First-principles data

Calculations on a Zn atom (neighbours O at 1.89, 1.96 and 1.97 Å; H at 1.73 Å; nearest metal In at 2.98 Å; 1.73 Å from the defect) at interstitial H (charge -1; as H on metal; nearest metals Zn at 1.7 Å, In at 2.1 Å, In at 2.2 Å, In at 3.0 Å and In at 3.0 Å) in amorphous In-Zn-O with In:Zn = 2:1 with r2SCAN ΔSCF (remark: not checked against measurements; a learned potential made the glass; usually not the lowest form at this charge; without the cell's charged background, about 0.2 eV higher per unit of positive charge) yield a zinc 2p core-level binding energy minus its mean value in the film without defects of 0.00 eV.

Calculations on a tetragonal P4mm PbZr<sub>0.5</sub>Ti<sub>0.5</sub>O<sub>3</sub>(001) slab between two Ni-terminated NiAl(001) contacts held at the same potential (17 cation planes thick, ending in (Zr,Ti)O2, ordered alloy, CsCl-type NiAl strained to fit the film, abrupt single-domain model) with LDA on r2SCAN+rVV10 geometries (remark: the same calculation in r2SCAN+rVV10 missed its lab check; carriers spilled into the film in r2SCAN+rVV10, so barriers and fields reflect a pinned band edge, not the interface; includes any change in the interface's bonding) yield an electron barrier with polarization pointing away from the electrode minus that with it pointing toward the electrode of 1.22 eV.

With PBEsol on HSE06 geometries, we obtain for the Al-N pair (Al<sub>Zr</sub>–N<sub>O</sub>) in HfZrO<sub>4</sub> in No. 7 (polar orthorhombic phase, Hf and Zr in alternate (001) planes, charge +3, spin 1/2, on the O site with 1 Hf and 2 Zr at a mean 2.11 Å, about C1 symmetry, nucleus: Zr with 7 O at 2.09 to 2.30 Å, 3.01 Å from the atom with the most spin) (remark: the isotropic part is numerically unsure by about 3 MHz; the isotropic part lacks core polarization) an isotropic hyperfine parameter a for zirconium-91 of -4.57 MHz.

Calculations on an ordered monolayer of the phosphonic acid C4H11O3P (R-PO(OH)2 → RPO3H* + H*, R = butyl, H* on a surface anion) on adsorbate-free MgO(100) (3.79 molecules per nm², 1 per cell) with BEEF-vdW on rev-vdW-DF2 geometries (remark: not checked against measurements) yield an average reaction energy per adsorbate (uncoated surface and gas as reference, negative = favourable) of -1.94 eV.

With r2SCAN on r2SCAN+rVV10 geometries, we obtain for a surface Ga atom (bonded to 3 O, and to C of the adsorbate; 0.1 Å above the adsorbate-free surface's top heavy atom) beside reacted AlMe2Cl (split into CH3AlCl (on Ga and O) and CH3 (on Ga)) on clean β-Ga<sub>2</sub>O<sub>3</sub>(010) surface (coverage 0.73 per nm²) (remark: the surface is metastable, as it has a lower form; other products may be lower) an initial-state Bader charge of Ga (no core hole) of 1.67 e and a Bader charge of Ga with the core hole (hole charge included) of 2.03 e.

Calculations on the Mg-N pair (Mg<sub>C</sub>–N<sub>C</sub>) in diamond (C) (charge 0, spin 1/2, about Cs symmetry, nucleus: Mg with 1 N at 1.80 Å and 11 C at 1.84 to 2.57 Å, part of the defect, 1.87 Å from the atom with the most spin) with r2SCAN on HSE06 geometries (remark: the isotropic part lacks core polarization) yield an A<sub>iso</sub>(²⁵Mg) of 8.02 MHz and a ²⁵Mg axial hyperfine parameter b (A∥ = a + 2b) of -6.98 MHz.

Calculations on a Bi-on-N substitution (Bi<sub>N</sub>) in trigonal Nb<sub>2</sub>N in No. 162 (the lowest of the inequivalent sites, rich limits set by the pure elements or spontaneous vacancies, ignoring other compounds) with RPBE on r2SCAN geometries (remark: not checked against measurements) yield a dissolution energy of Bi from bulk Bi (Nb-rich) of 7.48 eV and a dissolution energy of Bi from bulk Bi (N-rich) of 9.91 eV.

Calculations on the decomposition of CH<sub>2</sub>CCHCCH<sub>2</sub>* to CH<sub>2</sub>CCCCH<sub>2</sub>* and H* on the Sc/Si-terminated (010) surface of ScSi indexed with c < a < b with rev-vdW-DF2 (remark: this method missed its lab check) yield an activation energy (E<sub>a</sub>) relative to the adsorbed reactant state of 1.33 eV.

Calculations on monoclinic (P21/c) ZrO2 with Y on 6.25% of the cation sites and V on 6.25% of the cation sites (stress-free, one quasi-random Zr28Y2V2O64 cell) with DFT (PBEsol) (remark: not checked against measurements) yield a mean electronic dielectric constant of 5.48.

Calculations on a Si monomer on bare GaAs(110) with HSE06//r2SCAN+rVV10 (remark: the same calculation in r2SCAN+rVV10 missed its lab check on barriers; the adatom is metastable, as it's lower once it enters or rearranges the surface) yield a hopping barrier along the easiest diffusion direction of 0.512 eV and a second-lowest directional hopping barrier for surface diffusion of 1.012 eV.

With r2SCAN meta-GGA, we obtain for Sc,H-codoped polar orthorhombic ZrO<sub>2</sub> (Pca2₁) with Sc on 6.25% of cation sites and H on 3.12% of anion sites (stress-free, one quasi-random Zr30Sc2O62H2 cell) (remark: not checked against measurements) a VRH bulk modulus of 201 GPa and a Hill average of the shear modulus, μ<sub>H</sub> of 103 GPa.

Calculations on the reaction I* + H* → HI(g) (recombinative desorption) at two bonded surface atoms (Si-I and Ge-H) on otherwise H-terminated Si(110) (1.25 nm² cell) with RPBE//r2SCAN+rVV10 (remark: not checked against measurements) yield an E(separated products) − E(initial state) of 1.90 eV, an energy change to the adsorbed products, before desorption of 1.89 eV and an energy required to desorb the gaseous product of 0.01 eV.